Calculated properties

r2SCAN on r2SCAN+rVV10 geometries gives a C atom (in C4CrO4; bonded to O and Cr, and to 2 Ru of the surface) of reacted Cr(CO)6 (split into C4CrO4 (on Ru) and 2 × CO (on Ru)) on clean Ru(0001) (adsorbate coverage of 0.99 per nm²) (remark: other products may be lower) an initial-state Bader charge of C (no core hole) of 0.49 e, a final-state partial charge on C from Bader analysis, including the charge of the core hole of -0.17 e and a ΔN_Bader of the adsorbate (core-hole state minus ground state, overestimates charge transfer) of 1.06.